Simulation summary

[MACE-MPA-0+D3(BJ) (machine-learned potential)] monoclinic O9Pb3TiZr2 [Pm]: volume = 14 Å³ per atom
[GFN1-xTB (tight binding)] zincblende Sn0.5Ge0.5: energy relative to the Imm2 structure = -29.30 meV/atom